Q: What does DFT (PBEsol) give for sodium silver sulfide (NaAgS) (F-43m, cubic)?
A: The energy of formation is -0.54 eV/atom.

Q: What does MACE-MPA-0 (machine-learned potential) give for lanthanum lutetium cobalt silicide (LaLuCo2Si2) (Imma, orthorhombic) (remark: doubtful: it relaxed to a cell whose proportions differ from the given one's by over 8%)?
A: The energy of formation is -0.70 eV/atom.

Task: estimate the DFT (r2SCAN) result for vanadium tungsten boride (VWB4) (Immm, orthorhombic).
Answer: energy of formation -0.43 eV/atom

Q: What does DFT-LDA give for MgCd2HgTe4 (I-42m)?
A: The energy of formation is -0.40 eV/atom.